Calculated properties

1. ordered Hf0.25Ti0.75(10-10) (P63/mmc): DFT-PBEsol work function 3.90 eV